{"formula": "4H-SiC", "sg": "No. 186", "case": "Al-on-Si substitution paired with a Si monovacancy, hexagonal and quasi-cubic Si sites, net spin 1 μB at charge 0 and 2 μB at charge -1, metastable configuration at charge 0", "xc": "HSE06", "remark": "the same atoms are lower as another defect; may be a broken-symmetry spin state; the spin is unsure; the pair isn't bound at some charges; such barriers missed their lab check, and real ones can be far lower", "classical hole capture barrier at charge -1 from the configuration coordinate diagram [eV]": 0.21, "hole capture barrier from Marcus theory (initial charge state -1) [eV]": 0.09}